DFT results

Calculations on an In atom (bonded to 6 O; 2.98 Å from the defect) at interstitial H (charge -1; as H on metal; nearest metals Ga at 1.6 Å, In at 2.3 Å, In at 3.0 Å, Ga at 3.4 Å and In at 3.5 Å) in amorphous oxide of In and Ga in the atomic ratio 3:1 with HSE06 on r²SCAN geometries (remark: such values missed their lab check, which had only other elements; a learned potential made the glass; usually not the lowest form at this charge; includes a lasting rearrangement of the glass) yield a quadrupole coupling C_Q of ¹¹⁵In of -204 MHz.